First-principles data

ottemannite S3Sn2 was studied in r2SCAN+rVV10, where its incompressibility equals 30 GPa.